Computed values

At the HSE06 level, the (010) surface of Y3Sc2InN6 in Cmmm (14.2 Å film) shows a γ_surf of 1.1 J/m2.
At the r²SCAN level, substitutional Sc on the Ta site in ZrTaIr2Si2 in P21/m, monoclinic (substitution level 1/4) shows a substitution energy E_sub of -1.0 eV.
At the PET-OMAD-S (machine-learned potential) level, the (0001) surface of YHg3 in P63/mmc (9.7 Å film) shows a γ_surf of 0.8 J/m2.
According to HSE06, Mg6SSe5 in P31m, trigonal has a theoretical electronic band gap of 3.8 eV.